First-principles data

## Ga2Mn3O8 in #12
r²SCAN+U results
log moment slope with log volume: 0.21
hydrostatic bulk modulus: 114 GPa